Crystal & Symmetry & Case & Functional & Longest center-to-vertex distance in the Hf coordination polyhedron [Å] & Strain perpendicular to the (001) plane [%] \\
\hline
Ba₃HfTi₂O₉ & No. 25 & biaxial ε∥ = -0.8%, (001) plane & r²SCAN & 2.093 & 0.706 \\